Simulation summary

Hf3ZrN4 [P-6m2] was studied in DFT (r2SCAN), where its density of states within about 0.4 eV of the Fermi level equals 0.233 states/eV per atom.